With LDA, we obtain for Al1 Cr1 Fe1 Hf1(110) surface (F-43m) (thickness t = 4.3 Å) a magnetic moment per atom of 0.88 μB per atom.
Calculations on Au1 Fe1 Pt2 (R-3m) with HSE12s (remark: doubtful: the run may have ended in a false, metastable or unconverged electronic or spin state) yield a magnetic moment per atom of 1.05 μB per atom.